First-principles data

alpha-alumina, V<sub>Al</sub>–Hf<sub>Al</sub>, charge +2, spin 2, about C1 symmetry, nucleus: O with 4 Al at 1.89 to 2.04 Å, 5.11 Å from the atom with the most spin by r2SCAN on HSE06 geometries (remark: the ground state is unsure) -> nuclear quadrupole coupling constant of ¹⁷O -2.18 MHz, Voronoi spin population of the atom 0.237 electrons
baddeleyite-type hafnium oxide, point defect Lu<sub>Hf</sub>, charge +1, spin 1, about C1 symmetry, nucleus: O with 2 Hf at 2.14 to 2.17 Å and 1 Lu at 2.35 Å, with the most spin by r2SCAN on HSE06 geometries (remark: a lower, rearranged state exists) -> nuclear quadrupole coupling constant of ¹⁷O -12.0 MHz, Voronoi spin population of the atom 0.679 electrons